Simulation summary

Within HSE06 hybrid DFT, interstitial H near the interface of pseudomorphic Ge on Si(001) (4.1 Å from interface 1 into the Si, q = +1: bonded to 2 Si, q = -1: bonded to 1 Si) (remark: one site in one model; shallow levels aren't counted) is found to have a stable charge q for EV ≤ EF ≤ EC of Ge of -1 e.
near-interfacial oxygen vacancy in the GeO₂/Ge(110) system (0.6 Å from interface 1 in a-GeO₂, coordinated by 2 Ge) was studied in TASK (remark: one site in one model; shallow levels aren't counted), where its stable charge q for EV ≤ EF ≤ EC of Ge equals 0.00 e.
Ge dangling bond with three Ge back-bonds in the presence of added OH, near the HfO₂/Ge(001) interface (0.6 Å deep in Ge, interface 2, bottom Ge(001)/HfO₂ interface) was studied in HISS (remark: one site in one model; shallow levels aren't counted; a lower structure may be missing; the passivant also bonds to other atoms; a nearby site is lower; a lower state of another sort isn't counted; its depth differs with its charge), where its stable charge q for EV ≤ EF ≤ EC of Ge equals 0.00 e.